Simulation summary

At the r2SCAN level, Au₃NbSe₃Te (R3m, No. 160) shows a m_h* (harmonic average over directions) of 0.394 mₑ and a median optical transition energy E_med of 3.682 eV.
According to HSE06, Ba3ZnO4 (Amm2) (remark: doubtful: two programs disagree under PBEsol) has a m_h* (harmonic average over directions) of 2.072 mₑ.
At the PBEsol level, RbLiPtF₆ (P312, No. 149) (remark: doubtful) shows a m_h* (harmonic average over directions) of 6.659 mₑ.
According to GLLB-SC, AlGaNb₂O₈ (Cm, No. 8) (+1% uniaxial strain along [001]) (remark: doubtful) has a m_h* (harmonic average over directions) of 2.880 mₑ.
According to mBEEF, CH₇F₅N₆O₂S (P-1, No. 2) (at 1 GPa) (remark: doubtful) has a m_h* (harmonic average over directions) of 8.194 mₑ.
At the TM level, AgGaO2 (Pna21) (+1% biaxial strain in the (100) plane, other dimensions held) (remark: doubtful: the gap is so narrow that the bands may be inverted) shows a m_h* (harmonic average over directions) of 4.467 mₑ.
According to PBEsol, In₂O₃ (Cmc2₁, No. 36) (+3% biaxial strain in the (001) plane) (remark: doubtful) has a m_h* (harmonic average over directions) of 2.541 mₑ.
At the r2SCAN level, Sr₉Te₂SeC₉ (P-62m, No. 189) (on the lattice of Ca9Te2SeC9) shows a m_h* (harmonic average over directions) of 0.471 mₑ.
At the PBEsol level, Al₅Ga₂P₆As (R3m, No. 160) shows a m_h* (harmonic average over directions) of 0.368 mₑ.
According to r2SCAN, Li₂HgSiSe₄ (Pmn2₁, No. 31) (remark: doubtful) has a m_h* (harmonic average over directions) of 0.788 mₑ.
According to r2SCAN, WTeO₆ (Cmmm, No. 65) (-1.6% biaxial strain in the (100) plane) (remark: doubtful) has a m_h* (harmonic average over directions) of 1.642 mₑ.
According to mBEEF, RbKCdO2 (I4mm) (remark: doubtful) has a m_h* (harmonic average over directions) of 2.541 mₑ.
According to r2SCAN+D3(BJ), C6HCl2N3O6 (C2) (at 1.5 GPa) (remark: doubtful) has a m_h* (harmonic average over directions) of 4.074 mₑ.
At the SCAN level, 6H-SiC (P6₃mc, No. 186) (+0.75% shear strain between [1-100] and [11-20]) shows a m_h* (harmonic average over directions) of 0.601 mₑ and a median optical transition energy E_med of 8.026 eV. As measured, unstrained SiC (6H, P63mc) has a hole mass of 1 m_e (single overall value).
At the r2SCAN level, Ga₅AlP₂Sb₄ (C2, No. 5) (-2.4% biaxial strain in the (001) plane, other dimensions held) shows a m_h* (harmonic average over directions) of 0.168 mₑ, a strain energy of 14.51 meV per atom and an average in-plane normal stress (+ tensile, − compressive) of -3.889 GPa.
At the r2SCAN level, SnBe3S3Se (Pmm2) shows a m_h* (harmonic average over directions) of 0.509 mₑ.
According to TM, C8H6Te2 (P21/c) (remark: doubtful) has a m_h* (harmonic average over directions) of 1.421 mₑ.
According to r2SCAN+D3(BJ), As2S2Se (R3m) (on the lattice of Sb2S2Se) (remark: doubtful) has a m_h* (harmonic average over directions) of 1.011 mₑ.
At the PBEsol level, Pb2Cd4Se3Te3 (Cm) (at 3 GPa) shows a m_h* (harmonic average over directions) of 0.612 mₑ.
According to PBEsol, epsilon-Bi2O3 (Pccn) (-3.6% biaxial strain in the (001) plane, other dimensions held) has a m_h* (harmonic average over directions) of 0.693 mₑ, a strain energy of 17.11 meV per atom and an average in-plane normal stress (+ tensile, − compressive) of -4.341 GPa.
According to r2SCAN+D3(BJ)-ATM, H8NC3Cl (P21/c) (+1.2% uniaxial strain along [010]) has a m_h* (harmonic average over directions) of 2.956 mₑ, a strain energy of 0.061 meV per atom and a σ_uniaxial (tensile > 0) of 0.195 GPa.
According to r2SCAN+D3(BJ), In₆TeSe₂S₃ (P3m1, No. 156) has a m_h* (harmonic average over directions) of 0.319 mₑ and a median optical transition energy E_med of 4.603 eV.
According to r2SCAN+D4+SOC, LiSb₃O₄Br₂ (Amm2, No. 38) (+1% biaxial strain in the (100) plane) has a m_h* (harmonic average over directions) of 0.893 mₑ, a strain energy of 1.456 meV per atom and an average in-plane normal stress (+ tensile, − compressive) of 1.315 GPa.
According to PBEsol, PNO (Cc, No. 9) has a m_h* (harmonic average over directions) of 1.342 mₑ, a VRH shear modulus G of 51.82 GPa, a Hill-averaged Young's modulus of 115.5 GPa, a Voigt-Reuss-Hill Poisson ratio ν_VRH of 0.115 and a v_L (polycrystal) of 6.699 km s⁻¹.